Computed values

RuMoVTiN2 [#5] | TPSS (remark: doubtful: it includes the strain energy of another functional's geometry) | ΔE_mix vs. Imm2 Ti2MoRuN2 and Imm2 V2MoRuN2 -6.760 meV atom⁻¹